Calculated properties

N occupying the oxygen site in a-InGaZnO4, Fermi energy at the conduction band edge, ½N2 and ½O2 reference states, O site formerly bound to Ga (1.89 Å), Zn (1.95 Å), In (2.12 Å); DFT-r2SCAN (remark: a learned potential made the glass; not checked against measurements, and a related check on crystals missed; a single hole may be bound too weakly; one site in one model); E_f (q = 0) 4.68 eV
chlorine interstitial defect in a-In-Ga-O, In/Ga = 1/5, mean over sites, E_F = E_c, versus ½Cl2; DD-PBE0 (remark: a learned potential made the glass; not checked against measurements); E_f (q = -1) -1.28 eV
CH3CH(CH2)OH adsorbed on Co(0001); optB88-vdW//rev-vdW-DF2 (remark: the same calculation in rev-vdW-DF2 missed its lab check); E_form (ref. CH4(g), H2O(g), H2(g)) 2.07 eV
fluorine-on-oxygen substitutional defect in amorphous indium-gallium-zinc oxide (In:Ga:Zn molar ratio of 4:2:3), O site with Zn–O = 2.08 Å and In–O = 2.11, 2.18, 2.21 Å before defect formation, E_F = E_CBM, chemical potentials from ½F2 and ½O2; DD-PBE0 (remark: a learned potential made the glass; not checked against measurements; one site in one model); E_f (q = +1) -0.76 eV; E_f (q = -1) 0.44 eV
adsorbed CH3CH(CH3)NCH on Al/Co-terminated CoAl(110); optB88-vdW//rev-vdW-DF2 (remark: the same calculation in rev-vdW-DF2 missed its lab check); E_form (ref. CH4(g), NH3(g), H2(g)) 2.23 eV
CH2NCH adsorbed on Si-terminated NiSi2(111); optB88-vdW//rev-vdW-DF2 (remark: the same calculation in rev-vdW-DF2 missed its lab check; the surface itself rearranges); E_form (ref. CH4(g), NH3(g), H2(g)) 2.84 eV
HfB2 (P6/mmm), neutral Hf-site vacancy, chemical-potential range limited by precipitation of the pure elements or by vacancies forming spontaneously, without other compounds as competing phases; optB86b-vdW on r2SCAN geometries (remark: not checked against measurements; may not be converged with the cell's size); formation energy under Hf-rich conditions 4.76 eV; formation energy under B-rich conditions 1.63 eV
adsorbed Ti(NH)I2 on N/Ti-terminated TiN(100); optB88-vdW//rev-vdW-DF2 (remark: the same calculation in rev-vdW-DF2 missed its lab check); ΔE_form (ref. Ti(s), HI(g), NH3(g), H2(g)) -5.48 eV